Computed values

| formula | space group | system | theory | remark | result |
|---|---|---|---|---|---|
| VMo7 | R-3m, No. 166 | - | vdW-DF2 | - | density of states N(E) averaged over approximately EF ± 0.4 eV 0.605 states/eV per atom |
| CaGa2As2 | P6_3/mmc, No. 194 | bismuth substituting for arsenic (Bi(As)), dopant: Bi, 25% | DFT-r2SCAN | - | calculated HOMO-LUMO gap 0.000 eV |
| GaSi3C3N | Pm, No. 6 | - | DFT-HSE06 | - | Hill-averaged shear modulus GH 175.8 GPa; Young's modulus E in the Hill approximation 418.6 GPa; Hill-averaged Poisson ratio 0.190; Vickers hardness HV from an empirical formula 26.55 GPa; speed of sound (longitudinal, polycrystalline) 10.66 km s⁻¹; transverse elastic wave velocity in the polycrystal 6.596 km s⁻¹ |
| HfPt2S3Se3 | P3m1, No. 156 | bromine substituting for sulfur (Br(S)) (site 1 of 3), substitution level 1/12 | r2SCAN+D3(BJ) | doubtful | net spin magnetisation per cell 1 μ_B; maximum local spin moment 0.165 μ_B |